PBE gives Pd4GeSi3 [Pm] a mean Pd-site bond distance (CN = 10) of 2.710 angstrom.